Simulation summary

crystal  space group  system  method  result  measured
Ta₄Ti₃Ca₅N₁₂  P3̄m1, no. 164  -  r2SCAN  formation energy -1.5 eV per atom  -
KO₂ (potassium hyperoxide)  Immm, no. 71  -  HSE06+D3  formation energy -0.9 eV per atom  KO2 (I4/mmm): formation enthalpy = -0.98292 eV/atom (single crystal, 298.15 K, solution calorimetry)
NbTi₂N₄  Cmmm, no. 65  -  PBEsol  volume 11 Å³ per atom  -
Be₃P₂ (triberyllium diphosphide)  Pmma, no. 51  -  r2SCAN+rVV10  calculated band gap 0.9 eV  -
CuSrO₂  Cmcm, no. 63  -  r2SCAN+U  bulk modulus 101 GPa  -
KIn₄P₄F₂₄I  I4, no. 79  -  r2SCAN+rVV10  density 3.71 g/cm³; energy above competing phases 63 meV/atom; cohesive energy 4.03 eV/atom  -
SnGeSeS  Pmc2₁, no. 26  temperature: 900, bands: hse06, carriers: electrons, doping: 19  phonons at Γ and the response to a field (r2SCAN+rVV10)  static permittivity, as AMSET was given it 28.7; polar phonon's effective energy 22 meV  -
Zr₆BeCl₁₂  R3̄, no. 148  -  r2SCAN  strongest Raman line above 50 cm⁻¹ 220 cm⁻¹; scattering efficiency of the strongest Raman line above 50 cm⁻¹ 4054.3 10⁻⁹ per cm and steradian; scattering efficiency of all the Raman lines above 50 cm⁻¹, longitudinal ones aside 11713.0 10⁻⁹ per cm and steradian; share of the strongest Raman line in the spectrum's area 35 %; highest vibration at Γ, without the longitudinal shift 708 cm⁻¹  -